DFT results

Q: What does HSE06+D3(BJ) give for a neutral Pt vacancy (site 2 of 3) in TiPt3SSe7 (Cm) (24-atom cell, from the pure elements) (remark: doubtful: it includes the strain energy of another functional's geometry)?
A: The formation energy E$_{f}$ is 3.58 eV.

Task: estimate the PBEsol result for the $\mathrm{v_{Co}}^{0}$ defect in cubic GaCoRuSi (F$\bar{4}$3m) (32-atom cell, chemical potentials of the pure elements).
Answer: formation energy E$_{f}$ 1.15 eV

Q: What does PBEsol give for the $\mathrm{Ge_{Ti}}^{0}$ defect in tetragonal Pd$_{9}$Ti$_{2}$Ge (P4/mmm) (48-atom cell, chemical potentials of the pure elements)?
A: The formation energy E$_{f}$ is 0.98 eV.

Task: estimate the r²SCAN result for the $\mathrm{v_{Mg}}^{0}$ defect in tetragonal Bi$_{3}$Mg$_{4}$Rb (P4/mmm) (32-atom cell, chemical potentials of the pure elements) (remark: doubtful).
Answer: formation energy E$_{f}$ 1.85 eV

Q: What does MACE-MPA-0 (machine-learned potential) give for the $\mathrm{Sb_{Ni}}^{0}$ defect in cubic NiInSb (F$\bar{4}$3m) (24-atom cell, chemical potentials of the pure elements)?
A: The formation energy E$_{f}$ is 2.61 eV.

Task: estimate the PET-OMAD-S (machine-learned potential) result for a neutral Li vacancy (next to 4 Li and 4 Pd) in Li2PdSb (F-43m) (32-atom cell, from the pure elements).
Answer: formation energy E$_{f}$ 1.35 eV

Q: What does LDA give for the $\mathrm{Ti_{Ta}}^{0}$ defect in rhombohedral ordered TiTa$_{0.5}$Nb$_{0.5}$C$_{2}$ (R$\bar{3}$m) (32-atom cell, chemical potentials of the pure elements) (remark: doubtful: it includes the strain energy of another functional's geometry)?
A: The formation energy E$_{f}$ is -0.38 eV.

Task: estimate the SevenNet-0 (machine-learned potential) result for a neutral Hf vacancy in Ca2HfIr3 (P63/mmc) (36-atom cell, from the pure elements).
Answer: formation energy E$_{f}$ 3.77 eV

Task: estimate the r²SCAN result for a neutral H interstitial in Ca2SnBiO6 (R3) (30-atom cell, from the pure elements).
Answer: formation energy E$_{f}$ 1.36 eV

Q: What does r²SCAN give for the $\mathrm{W_{Y}}^{0}$ defect in monoclinic W$_{2}$YLiO$_{8}$ (P2/c) (48-atom cell, chemical potentials of the pure elements)?
A: The formation energy E$_{f}$ is 7.26 eV.

Q: What does r²SCAN give for the $\mathrm{Cu_{Al}}^{0}$ defect in cubic Al$_{6}$CuAg (Fm$\bar{3}$m) (32-atom cell, chemical potentials of the pure elements)?
A: The formation energy E$_{f}$ is -0.36 eV.

Q: What does PBEsol give for the $\mathrm{Sn_{In}}^{0}$ defect (site 2 of 4) in tetragonal BiSn$_{2}$In$_{9}$ (P4/mmm) (24-atom cell, chemical potentials of the pure elements)?
A: The formation energy E$_{f}$ is -0.05 eV.